Simulation summary

single-layer antimonene/RhTe<sub>2</sub>
functional: r2SCAN+rVV10 with HSE06 band edges
remark: this method failed a lab check: a barrier's change between two contacts, against spectra
electron Schottky barrier: 0.897 eV
hole Schottky barrier: 0.572 eV

interface of In<sub>x</sub>Ga<sub>1−x</sub>As (x = 0.6875) with In<sub>0.1875</sub>Al<sub>0.75</sub>Ga<sub>0.0625</sub>As<sub>0.5</sub>Sb<sub>0.5</sub> on In<sub>0.75</sub>Al<sub>0.25</sub>As(001)
functional: HSE06 with spin–orbit coupling
E<sub>c</sub>(second layer) - E<sub>c</sub>(first layer): 1.19 eV
E<sub>v</sub>(first layer) - E<sub>v</sub>(second layer): -0.00257 eV
theoretical band gap E<sub>g</sub> of the first layer: 0.405 eV
theoretical band gap E<sub>g</sub> of the second layer: 1.59 eV

zircon-type HfSiO<sub>4</sub>(101)/rhombohedral MgB<sub>9</sub>N(01-15) junction
functional: r2SCAN+rVV10
work per unit area to separate the interface into two free surfaces: 2.56 J m-2
minimum distance across the interface d<sub>min</sub>: 1.44 Å
interface dipole (ID): -1.09 eV

tetragonal CuGaSe<sub>2</sub>(101)/antifluorite Li<sub>2</sub>O(111) junction
functional: r2SCAN+rVV10
work per unit area to separate the interface into two free surfaces: 0.384 J m-2
minimum distance across the interface d<sub>min</sub>: 1.92 Å
interface dipole (ID): 2.07 eV

TiO<sub>2</sub>(110) (P4<sub>2</sub>/mnm) contacted by orthorhombic CoB(001)
functional: r2SCAN+rVV10 with HSE06 band edges
remark: this method failed a lab check: a barrier's change between two metals on one substrate
electron Schottky barrier: 0.410 eV
hole Schottky barrier: 2.96 eV

V on AlGaAs2(001)
functional: r2SCAN meta-GGA
interfacial energy γ: 0.435 J m-2

ThTa<sub>3</sub>Ni<sub>2</sub> (space group P6/mmm), (21-31)-oriented surface, no spin
functional: r2SCAN meta-GGA
surface formation energy: 2.09 J m-2

Ca<sub>4</sub>Bi<sub>3</sub>Sb (space group P3m1)
functional: DFT (PBEsol)
formation energy from the elements: -0.83 eV/atom

tetragonal SnO(001) with an ε-GaSe(0001) overlayer
functional: r2SCAN+rVV10 with HSE06 band edges
E<sub>v</sub>(film) - E<sub>v</sub>(substrate): -1.07 eV
E<sub>c</sub>(film) - E<sub>c</sub>(substrate): 0.472 eV

Fm-3m Ir2P(111) on Fm-3m ThO2(111)
functional: r2SCAN+rVV10
minimum distance across the interface d<sub>min</sub>: 2.13 Å
interface dipole (ID): 1.62 eV

Y<sub>3</sub>N<sub>2</sub> (space group R-3m)
functional: r2SCAN+rVV10
remark: the magnetic order is undecided
largest site-resolved magnetic moment: 0.10 Bohr magnetons
magnetisation μ<sub>0M</sub>: 0.02 T
abs((N_↑ − N_↓)/(N_↑ + N_↓)) at E<sub>F</sub>: 8 %
ferromagnetic stabilization energy relative to the lowest competing magnetic order: 2 meV per magnetic atom

hexagonal AlN(10-10)/cubic SrSe(100) junction
functional: r2SCAN+rVV10
work per unit area to separate the interface into two free surfaces: 0.733 J m-2
minimum distance across the interface d<sub>min</sub>: 2.57 Å
interface dipole (ID): 0.848 eV

a-SiO<sub>2</sub> with a W overlayer
functional: r2SCAN meta-GGA
remark: a learned potential made the glass
EWF: 4.24 eV
vacuum WF of the gate electrode with the dielectric removed: 4.34 eV
unrelaxed work of separation: 1.81 J m-2

rhombohedral MgPdF<sub>6</sub>(01-12) contacted by trigonal Ti<sub>3</sub>O(10-10)
functional: r2SCAN+rVV10 with HSE06 band edges
remark: this method failed a lab check: a barrier's change between two metals on one substrate
electron Schottky barrier: 1.14 eV
hole Schottky barrier: 3.09 eV

cubic CdS(110) with a cubic Li<sub>2</sub>Se(110) overlayer
functional: r2SCAN+rVV10 with HSE06 band edges
E<sub>v</sub>(film) - E<sub>v</sub>(substrate): 0.223 eV
E<sub>c</sub>(film) - E<sub>c</sub>(substrate): 1.79 eV

delafossite PtCoO<sub>2</sub>(0001)/cubic GaP(111)B junction
functional: r2SCAN+rVV10
minimum distance across the interface d<sub>min</sub>: 2.25 Å
interface dipole (ID): -0.581 eV